Calculated properties

Task: estimate the r2SCAN result for Pt<sub>4</sub>Co<sub>5</sub> in I4/mmm, tetragonal.
Answer: perceptual lightness L* 86, a* (CIELAB colour) 0.00, CIELAB yellow-blue coordinate b* 2 and C* (CIELAB color) 2

Q: What does HSE06 give for Cs3Mn2O4 in P21/c?
A: The theoretical energy band gap is 2.69 eV.

Task: estimate the r2SCAN+U result for PrCrTeO6 in P-31c.
Answer: K<sub>0</sub> 152 GPa

Q: What does r2SCAN give for Ag<sub>2</sub>Ca<sub>2</sub>Si in C2/c, monoclinic?
A: The 450 nm reflectance is 57 %, the 550 nm reflectance is 59 %, the 633 nm reflectance is 59 % and the 650 nm reflectance is 60 %.

Task: estimate the r2SCAN result for Cr<sub>2</sub>Ba<sub>2</sub>OSe<sub>2</sub>F<sub>2</sub> in I4/mmm, tetragonal.
Answer: reflectance dip wavelength 440 nm and R<sub>min</sub> at the reflectivity dip 18 %

Q: What does r2SCAN give for Mn3Fe4 in I4/mmm?
A: The DOS at E<sub>F</sub> is 0.75 per eV per atom.

Q: What does r2SCAN give for Hf<sub>3</sub>N<sub>2</sub> in R-3c, rhombohedral?
A: The ⟨q<sub>Bader</sub>⟩(Hf) is 1.30 e and the ⟨q<sub>Bader</sub>⟩(N) is -1.96 e.

Task: estimate the r2SCAN+rVV10 result for TaCr<sub>2</sub>Se<sub>6</sub> in C2/m, monoclinic.
Answer: elastic shear modulus 16.9 GPa, modulus of elasticity 43.9 GPa, ν 0.30, mass per unit volume 6.36 g/cm³, bulk modulus 32.6 GPa and universal elastic anisotropy index 4.8

Q: What does r2SCAN give for Rb2LaHgF8 in P-1?
A: The magnitude of the La quadrupole coupling constant is 88.0 MHz and the maximum lanthanum nuclear quadrupole resonance (NQR) frequency is 18.3 MHz.

Q: What does r2SCAN+rVV10 give for C14H10AgN5O3S2 in P2/c, #13?
A: The effective mass of holes in the a direction is 5.2 m0 and the b-axis hole effective mass is 48 m0.

Task: estimate the r2SCAN result for MnPt4 in C2/m (remark: metallic, and in good metals electrons carry most of the heat).
Answer: bulk-to-shear modulus ratio 2.71, speed of longitudinal sound waves 4.35 km/s, shear wave velocity 2.16 km/s, mean acoustic wave velocity 2.43 km/s, Debye temperature T<sub>D</sub> 292 K and κ<sub>L</sub>,min 0.79 W m-1 K-1

Q: What does r2SCAN+U+rVV10 shifted to the HSE06 gap give for CoK<sub>2</sub>Br<sub>5</sub> in I4mm, tetragonal?
A: The ordinary refractive index at 589 nm is 0.71 and the refractive index n<sub>c</sub> at 589 nm is 1.56.

Task: estimate the r2SCAN result for Ga<sub>2</sub>CsH<sub>3</sub>P<sub>2</sub>O<sub>10</sub> in P2<sub>1</sub>/c, monoclinic.
Answer: hydrogen 1s occupation number per atom 0.3, centre of gravity of the occupied H 1s states with respect to the top of the valence band -6.29 eV, phosphorus 3p occupation number per atom 1.1, centre of gravity of the occupied P 3p states with respect to the top of the valence band -4.91 eV, oxygen 2p occupation number per atom 5.0 and centre of gravity of the occupied O 2p states with respect to the top of the valence band -2.66 eV

Q: What does r2SCAN give for CrTlAsO<sub>6</sub> in C2, monoclinic?
A: The μ_Cr is 1.64 μB.

Task: estimate the r2SCAN+U result for PaNiKO<sub>4</sub> in Imma, orthorhombic.
Answer: potassium 3p occupation number per atom 5.9, centre of gravity of the occupied K 3p states with respect to the top of the valence band -11.16 eV, nickel 3d occupation number per atom 8.2, centre of gravity of the occupied Ni 3d states with respect to the top of the valence band -3.03 eV, protactinium 6d occupation number per atom 1.6 and centre of gravity of the occupied Pa 6d states with respect to the top of the valence band -3.25 eV

Task: estimate the r2SCAN result for Sn<sub>2</sub>GaCa<sub>8</sub> in C2/m, monoclinic.
Answer: μ_Ga -0.07 μB